Calculated properties

DFT (r2SCAN) predicts that NiAg6Au17 [#189] has a density of 16.30 g/cm3, an energy above the lowest-energy combination of other phases of 36 meV per atom, a cohesive energy per atom of 3.36 eV per atom and a density of states at the Fermi energy of 0.32 per eV per atom.

DFT (r2SCAN) gives Ni2ZnGe3 [#224] an enthalpy of formation of -0.17 eV per atom.

r²SCAN+U gives V7SiO20 [#2] a V/N of 13.7 Å^3/atom.

DFT (r2SCAN) gives the C interstitial (C_i) in TbNi3B2 [#191] (remark: in a cell of 18 atoms) an E_b of one added C atom of -0.71 eV and a lattice volume expansion due to a single carbon interstitial of 8.5 Å³.